Simulation summary

rhombohedral CaIn₄MnS₈ (space group R3m), Ga incorporated on the In sublattice (4-fold site), 1/8 substitution
functional: PBEsol+DMFT
remark: not the ground state
largest lasting magnetic moment of any d shell in the paramagnetic regime: 4.554 μB
instantaneous d-shell moment (maximum over sites): 4.593 μB

orthorhombic Cr₃Ge₂Mn₅Si₂W₄ (space group Fmm2)
functional: PBEsol+DMFT
largest lasting magnetic moment of any d shell in the paramagnetic regime: 0.494 μB
instantaneous d-shell moment (maximum over sites): 1.978 μB
quasiparticle mass enhancement factor m*/mb: 1.407

SrPdMnGe2 (space group I-4m2)
functional: PBEsol+DMFT
largest lasting magnetic moment of any d shell in the paramagnetic regime: 3.295 μB
instantaneous d-shell moment (maximum over sites): 3.499 μB

tetragonal FeSi₂ (space group P4/mmm), Sb incorporated on the Fe sublattice, 1/8 substitution
functional: PBEsol+DMFT
largest lasting magnetic moment of any d shell in the paramagnetic regime: 0.489 μB
instantaneous d-shell moment (maximum over sites): 1.662 μB